First-principles data

Zn5SeTe4 (space group Cm) (+3% uniaxial strain along [001]) was studied in DFT-PBEsol, where its electron band mass equals 0.08 mₑ.

GaScO3 (space group P63/mmc, No. 194) was studied in DFT (LDA), where its electron band mass equals 0.28 mₑ.

Within AM05, GeTiO3 (space group P4mm) (remark: doubtful) is found to have an electron band mass of 1.22 mₑ.

As measured, SiO2 (amorphous) has an electron mass of 0.5 m_e (film, tunnelling effective mass, thermally grown thin oxide, Fowler-Nordheim tunnelling). Within DFT-PBEsol, silica (SiO2) (space group P6322, No. 182) (-0.8% strain applied along the [11-20] axis) is found to have an electron band mass of 0.56 mₑ.